First-principles data

SCAN predicts that PbVO3 in P4mm (spins alternating (001) planes) has a calculated bandgap energy of 0.7 eV.
HSE06@PBE gives Al1 Ga1 In2 O6 in Cm (applied [100]–[010] shear of +4.5%) a calculated bandgap energy of 3.0 eV.
RPBE gives Li$_{7}$Mg in P-6m2 a calculated bandgap energy of 0.0 eV.
LAK predicts that C$_{3}$Si$_{5}$ in Pm has a calculated bandgap energy of 0.0 eV.
LDA predicts that TaNb2N3 in Cmcm (Cmcm order with 33% unlike pairs) has a calculated bandgap energy of 0.0 eV.
PBEsol predicts that CdMnSeTe in Cm has a calculated bandgap energy of 0.3 eV.
GW (G0W0@PBE) gives MoAsBr in R3m (at 1 GPa) a calculated bandgap energy of 0.6 eV.
HSE06@PBE predicts that PbZnTe2 in Pmn21 has a calculated bandgap energy of 0.9 eV.
PBEsol gives MoN$_{2}$Ti in R-3m a calculated bandgap energy of 0.0 eV.
PBEsol predicts that Mg2Zn3O5 in Imm2 has a calculated bandgap energy of 1.3 eV. When Zn0.6Mg0.4O (alloy, wurtzite, P63mc) is measured, the optical gap is 4.35 eV (film, 298 K, direct-gap plot, excitonic edge, barrier layer, optical transmittance).
HSE06 gives carbon (C) in R-3m (under biaxial strain of +1% in the (0001) plane) a calculated bandgap energy of 0.0 eV. Measurements on unstrained C (phase not stated) find a band gap of 5.5 eV (293 K, insulating carbon).
PBE+D3(BJ) predicts that MoPtS4 in P-3m1 (+1% uniaxial strain along [0001]) has a calculated bandgap energy of 0.0 eV.
HSE06 predicts that BaHf$_{3}$O$_{9}$Sr$_{2}$ in P-3m1 has a calculated bandgap energy of 5.2 eV.
HSE06@PBE predicts that a free-standing 2D crystal of tin diselenide (SnSe$_{2}$) (uniaxially strained in-plane by -1.2%, normal to a shortest lattice vector) has a calculated bandgap energy of 1.3 eV.
HSE06 gives tin dioxide (SnO$_{2}$) in P4$_{2}$/mnm (constrained to the TiO$_{2}$ lattice) a calculated bandgap energy of 4.5 eV. Experiment gives unstrained SnO2 (rutile, P42/mnm) a band gap of 3.5 eV.
GW (G0W0@PBE) gives CaMgTe$_{2}$ in P3m1 (+3.6% biaxial (0001) strain at constant perpendicular cell length) a calculated bandgap energy of 3.2 eV.